Simulation summary

Q: What does r2SCAN give for S-substituted InN (P63mc, N-site dopant fraction 1.39%, dopant density 4.5×10²⁰ cm⁻³) (periodically doped with neutral impurities, r2SCAN cell parameters from before doping, excluding SOC) (remark: not checked against measurements)?
A: The EF relative to the CB edge (undoped host, equal number of excess electrons, jellium countercharge) is 1.255 eV.